HISS gives Ta2Si in I4/mcm a lowest Γ-point phonon frequency excluding acoustic modes (imaginary reported as negative) of 106.8 1/cm.
PET-OMAD-S (machine-learned potential) gives TaNbMo6 in Amm2 a lowest Γ-point phonon frequency excluding acoustic modes (imaginary reported as negative) of 146.4 1/cm.
r2SCAN predicts that kotulskite (PdTe) in P63/mmc (-2.25% uniaxial strain along [0001], other dimensions held) has a lowest Γ-point phonon frequency excluding acoustic modes (imaginary reported as negative) of 71.92 1/cm.
WC gives zinc blende SiGe (+2.25% [110] uniaxial strain) a lowest Γ-point phonon frequency excluding acoustic modes (imaginary reported as negative) of 399.3 1/cm.
r2SCAN predicts that ZnCdGe2As4 in I-4 has a lowest Γ-point phonon frequency excluding acoustic modes (imaginary reported as negative) of 58.40 1/cm, a κ_l,avg (300 K) of 10.27 W m-1 K-1, a κ_L (⊥ c, 300 K) of 10.30 W m-1 K-1, a lattice contribution to the c-axis thermal conductivity at 300 K of 10.20 W m-1 K-1 and an average κ_L at 300 K (isotopically pure) of 10.46 W m-1 K-1.
PBEsol predicts that Al6ZrSn in Amm2 has a lowest Γ-point phonon frequency excluding acoustic modes (imaginary reported as negative) of 43.33 1/cm.
PBEsol gives In4AsSb3 in Pmm2 (+1% biaxial strain in the (001) plane) a lowest Γ-point phonon frequency excluding acoustic modes (imaginary reported as negative) of 36.64 1/cm.
optB88-vdW gives RbAlSi in P-6m2 (in the CsAlSi lattice) a lowest Γ-point phonon frequency excluding acoustic modes (imaginary reported as negative) of 66.28 1/cm.
PBEsol predicts that VNb2 in P-3m1 has a lowest Γ-point phonon frequency excluding acoustic modes (imaginary reported as negative) of 130.7 1/cm, a phonon resistivity ρ_ph perpendicular to c at T = 300 K of 32.27 μΩ-cm, a phonon-induced electrical resistivity in the c direction at 300 K of 29.05 μΩ-cm, an electron-phonon coupling parameter of 1.335 and an electron mean free path (EMFP) at 300 K of 1.823 nm.
PBEsol predicts that VAl2F4 in I4/mmm (in the VTl2F4 lattice) has a lowest Γ-point phonon frequency excluding acoustic modes (imaginary reported as negative) of 19.66 1/cm.
rVV10 predicts that ZrSn2S2Se4 in P3m1 (-2.4% [0001] uniaxial strain) has a lowest Γ-point phonon frequency excluding acoustic modes (imaginary reported as negative) of 22.80 1/cm.
HSE06 gives TiNbGaAl in Pmmm (+2% biaxial strain in the (100) plane) a lowest Γ-point phonon frequency excluding acoustic modes (imaginary reported as negative) of 169.0 1/cm.